Simulation summary

ScInNb2S4Se4 [Cm] was studied in r²SCAN (remark: doubtful: it includes the strain energy of another functional's geometry), where its alloy formation enthalpy from the Pm parent compounds InNbS₂Se₂ and ScNbS₂Se₂ equals 6.739 meV per atom.